Simulation summary

| Crystal | Case | Theory | Remark | Principal ²⁹Si hyperfine value (smallest in size) [MHz] | Principal ²⁹Si hyperfine value (middle in size) [MHz] | Principal ²⁹Si hyperfine value (largest in size) [MHz] |
|---|---|---|---|---|---|---|
| Si-I | H-Au pair (H_i–Au_Si), charge +1, spin 1/2, about C1 symmetry, nucleus: Si with 3 Si at 2.32 to 2.39 Å and 1 Au at 2.36 Å, 4.01 Å from the atom with the most spin | HSE | the isotropic part lacks core polarization | -0.51 | -1.94 | -21.6 |